| Compound | Symmetry | System | Method | Remark | Result |
|---|---|---|---|---|---|
| 7 at.% F-doped silica glass (SiOF) modeled as Si$_{36}$F$_8$O$_{68}$ | - | reaction Si-O + NH3 → Si-NH2 + H-O of one molecule with one Si-O bond, a single typical 1.62 Å bond between the attacked Si (bound to 4 O) and the leaving O (bound to 2 Si, bond angle 142°) | rev-vdW-DF2 on r²SCAN+rVV10 geometries | the same calculation in r2SCAN+rVV10 missed its lab check on reaction energies; the glass is a bond-switching model | ΔE$_{rxn}$ (vs. free molecule + empty glass, negative = favourable) 0.83 eV |
| amorphous HfO2 with 6.7 OH per nm² | - | reaction C4H12NOSi* + H2 → C4H13NOSi + H* at a full inhibitor layer of bis(dimethylamino)dimethylsilane (bound by SiMe2(NMe2)2 + H* → SiC4H12N* + C2H7N; 1.7 per nm²), 1.19 nm² cell | r²SCAN+rVV10 | one patch of a glass that a learned potential made | H–Hf bond length of the newly formed bond in the product 1.91 Å |
| bare Co(0001) slab | - | reaction MoO2Cl2 → MoO2Cl* + Cl* at a full inhibitor layer of acetic acid (bound by AcOH → C2H3O2* + ½ H2; 6.8 per nm²), 1.47 nm² supercell, gas pressure 10 Pa | transition-state theory on r²SCAN+rVV10 | not checked against measurements; from a constrained structure, not a true saddle; the adsorbed precursor is ionized, so this holds only at about one per cell; the top may be a constrained point on the way into the layer; with estimated vibrations | lg(A/s⁻¹) for the forward reaction of the adsorbed reactant, T = 400 °C 12.2; decadic logarithm of the rate coefficient in s⁻¹ for reaction out of the adsorbed state at 400 °C 5.3 |
| GaN (wurtzite), Sc content 58.3% of cation sites | - | zero pressure, one Sc$_{28}$Ga$_{20}$N$_{48}$ SQS | r²SCAN+rVV10 | - | mass density 4.538 g/cm3; effective polar phonon frequency for E ⊥ c 537 cm^-1; effective polar optical phonon frequency parallel to the c axis 359 cm^-1 |
| the aqueous cleavage of the Si-N bond of Si(NH2)3-NHSiF3 (a cluster model of silicon nitride) by water (helped by H3PO4) | - | 3 further explicit waters, etchant at 1 mol/L, associative path | ωB97M-V/SMD//B3LYP-D4 | this method missed its lab check | IM3 adduct electronic energy (vs. free reactants) -134.8 kJ mol⁻¹; electronic energy of the fourth saddle point (hydrogen transfer) measured from the separated-reactant limit -85.0 kJ mol⁻¹; ΔE(INT4, adduct) vs. separated reactants -86.1 kJ mol⁻¹; electronic energy of the fifth transition state relative to the separated reactants (H transfer) -79.1 kJ/mol; ΔE$_{elec}$(separated reactants → adduct IM5) -91.5 kJ mol⁻¹; electronic energy of the sixth transition state relative to the separated reactants (Si-N breaks) -74.1 kJ/mol |
| amorphous In-Ga-Zn oxide (In:Ga:Zn = 1:3:2) | - | In atom (neighbours O at 2.05, 2.06 and 2.21 Å; H at 1.73 Å; nearest metal Ga at 3.05 Å; 1.73 Å from the defect) at interstitial H (charge -1; as H on metal; nearest metals In at 1.7 Å, Zn at 1.9 Å, Ga at 2.3 Å, Ga at 2.9 Å and In at 3.3 Å) | LAK on r²SCAN geometries | such values missed their lab check, which had only other elements; a learned potential made the glass; usually not the lowest form at this charge | ¹¹⁵In nuclear quadrupole coupling constant (C_Q) 377 MHz; EFG tensor asymmetry 0.86 |
| gaseous ZnEt(OtBu) | - | name: (tert-butoxo)(ethyl)zinc | ωB97M-V//ωB97X-D3(BJ) | - | O 2p contribution to the orbital from which the electron is removed in vertical ionisation 73 %; C 2p contribution to the orbital from which the electron is removed in vertical ionisation 17 %; √⟨r²⟩ of the orbital emptied upon vertical ionization 1.4 Å |
| amorphous Al$_2$O$_3$ with one added Co atom | - | charge state +3, E$_F$ at midgap, averaged over the lowest-energy site of each cell | HSE06 on r²SCAN geometries | not checked against measurements; a learned potential made the glass; an electronic state is unsure | solution energy relative to a free cobalt atom -1.09 eV |
| benzene adsorbed on bare Mo(110) | - | coverage 0.89 per nm², intact | vdW-DF2 | the same calculation in r2SCAN+rVV10 missed its lab check | E$_{ads}$ (negative for stable adsorption) -0.87 eV |
| NbO(OH)3(H2O)2(aq) + H⁺ + NO3⁻ = NbO(NO3)(OH)2(H2O)2(aq) + H2O | - | ligand, in any protonation state: nitrate | ωB97M-V/SMD//B3LYP-D4 with no outer waters and a literature proton hydration energy | not checked against measurements, and ωB97M-V/SMD's mean absolute error on binding constants is 8.1 log units | log10 equilibrium constant (25 °C) -0.1; standard Gibbs free energy change for the reaction at 25 °C 0.4 kJ mol⁻¹ |
| gaseous GeS | - | name: germanium monosulfide | ωB97M-V without VV10//ωB97X-D3(BJ) | not checked against measurements | isotropic static electronic polarizability 7.72 Å³ |
| SiO$_2$(101) (α-cristobalite, single SiOH: 4.9 nm⁻²) | - | C atom (in C4H11OSi; bonded to 3 H and C) of the adsorbed product of the step O-H* + SiMe3(OEt) → O-SiMe2(OEt)* + CH4, at a coverage of 0.61/nm² | r²SCAN+rVV10 | the product may have lower forms | d(C–H) 1.09 Å; C-C bond distance 1.51 Å; height above the topmost non-hydrogen atom of the adsorbate-free surface 1.6 Å |
| Cu$_4$CaP$_2$ | P4$_2$/mnm | - | r²SCAN | - | unit cell dimension a 7.253 Å; c 3.770 Å |
| bare Cu(111) slab | - | reaction TiBr4 → TiBr3* + Br*, A = 0.88 nm² per cell | r²SCAN+rVV10 | a structure isn't fully relaxed | Ti–Br separation at the saddle point for the bond that breaks 3.02 Å; lower bound on the imaginary frequency along the reaction coordinate at the transition state 49 cm^-1; zero-point energy correction to the transition-state energy relative to the separated reactants -0.01 eV |
| clean (100) surface of TiN | - | reaction RuO4 → RuO3* + O* at a full inhibitor layer of HCOOH (bound by HCOOH → CHO2* + ½ H2; 5.6 per nm²), 1.78 nm² supercell, gas pressure 10 Pa | transition-state theory on rev-vdW-DF2//r²SCAN+rVV10 | not checked against measurements; its electronic state is in doubt; the adsorbed precursor is ionized, so this holds only at about one per cell; with estimated vibrations | decadic logarithm of the rate coefficient in s⁻¹ for reaction out of the adsorbed state at 250 °C 1.4 |
| an isolated pair of neutral H and Ru atoms | - | lowest electronic state found, relative to the separate atoms | scalar-relativistic LDA | not checked against measurements | potential energy of interaction with the atoms 0.25 Å apart 580.1 eV; potential energy of interaction with the atoms 0.3 Å apart 399.9 eV; potential energy of interaction with the atoms 0.35 Å apart 283.6 eV; potential energy of interaction with the atoms 0.4 Å apart 203.6 eV; potential energy of interaction with the atoms 0.45 Å apart 147.2 eV; potential energy of interaction with the atoms 0.5 Å apart 107.2 eV |
| one F atom replacing one O atom in amorphous In-Ga-Zn oxide (In:Ga:Zn atomic ratio 3:1:1) | - | mean over sites, E$_F$ = E$_{CBM}$, vs. ½F$_2$ and ½O$_2$ | HSE06 (relaxed in HSE06) | a learned potential made the glass; not checked against measurements; some sites trap no further electrons | defect formation energy, q = +1 -1.27 eV |
| alpha-aluminium oxide | - | Pd atom occupying an Al lattice site (Pd$_{\mathrm{Al}}$), spin state with total moment 2 μB for defect charge -1 and 1 μB for defect charge -2 | HISS | this method missed its lab check | (-/2-) double acceptor level above the valence band 6.35 eV; (-/2-) double acceptor level below the conduction band 3.10 eV |
| PH3 adsorbed on Si(100)-(2×1), with one Cl on each dimer atom | - | coverage 0.85 per nm², intact | rev-vdW-DF2//r²SCAN+rVV10 | not checked against measurements | E$_{ads}$ (negative for stable adsorption) -0.14 eV |
| reaction Al(C2H5)3Cl* + Ti(N(CH3)2)2Cl* → Ti(N(CH3)2)2(C2H5)Cl* + Al(C2H5)2Cl* on Al-terminated Al3Ti(110) | - | - | rev-vdW-DF2 | this method puts whole depositions too far uphill | surface reaction energy ΔE, each adsorbate in its own cell -0.12 eV |
| gas-phase dissociative electron attachment e⁻ + tBu-amd → CH3C(N)NC(CH3)3 + tBu⁻ | - | parent molecule: the neutral radical of the N,N'-di-tert-butylacetamidinato ligand | ωB97M-V//ωB97X-D3(BJ) | not checked against measurements | thermodynamic threshold energy at 0 K 2.98 eV |
| amorphous Si$_3$N$_4$, surface groups: 4.3 NH$_2$/nm² + 4.3 NH/nm² | - | bis(ethylcyclopentadienyl)ruthenium adsorbed on a full inhibitor layer of CF3COOH (bound by CF3COOH + NH2* → C2O2F3* + NH3; 3.4 per nm²), A = 1.16 nm² per cell | rev-vdW-DF2//r²SCAN+rVV10 | not checked against measurements; one patch of a glass that a learned potential made; the slab has a lower form | adsorption energy of the intact molecule, negative when bound -0.57 eV |
| Ga-Zn-O in the amorphous phase (Ga:Zn at. ratio 1:1) | - | Ga atom (bonded to 4 O; 3.76 Å from the defect) at an O vacancy (charge 0; the missing O was bonded to 2 Ga and 1 Zn; nearest metals Ga at 1.4 Å, Zn at 1.8 Å, Ga at 2.1 Å, Ga at 3.3 Å and Zn at 3.3 Å) | r²SCAN | not checked against measurements; a learned potential made the glass; with the core hole its sign may differ | initial-state chemical shift of the Ga 1s binding energy from its mean in the defect-free film 0.04 eV; initial-state chemical shift of the Ga 1s XPS binding energy from the same atom's defect-free value -0.05 eV |
| gas-phase dissociation Sb(OEt)⁻ → Sb + OEt⁻ | - | - | ωB97M-V//ωB97X-D3(BJ) | not checked against measurements | reaction energy for dissociation at 0 K 2.09 eV |